Simulation summary

amorphous InGaZnO4 (cooled at 270 K/ps), Zn atom (bonded to 3 O; to 4 O without the defect; 2.15 Å from the defect) at an O vacancy holding one H (charge -1; as H on metal; the missing O was bonded to 2 In and 1 Ga; nearest metals Zn at 1.5 Å, In at 1.9 Å, Zn at 2.1 Å, Zn at 2.6 Å and Ga at 3.0 Å) | r2SCAN meta-GGA (remark: not checked against measurements; a learned potential made the glass; metals trap two of the electrons, and in HSE06 such forms are almost never as stable as charge +1; includes a lasting rearrangement of the glass; without the cell's charged background, about 0.2 eV higher per unit of positive charge; with the core hole its sign may differ) | initial-state Zn 1s binding energy relative to the average for zinc in the defect-free film 1.07 eV | Zn 1s binding energy shift in the initial-state approximation, relative to the same atom without the defect 0.44 eV
amorphous InGaZnO_x (In/Ga/Zn molar ratio 2/1/1), Zn atom (bonded to 4 O; 3.75 Å from the defect) at interstitial H (charge +1; as a hydroxyl; nearest metals In at 2.6 Å, In at 2.8 Å, Ga at 2.8 Å, In at 2.9 Å and Ga at 3.1 Å) | r2SCAN meta-GGA (remark: not checked against measurements; a learned potential made the glass; without the cell's charged background, about 0.2 eV higher per unit of positive charge; with the core hole its sign may differ) | initial-state Zn 1s binding energy relative to the average for zinc in the defect-free film -0.41 eV | Zn 1s binding energy shift in the initial-state approximation, relative to the same atom without the defect 0.05 eV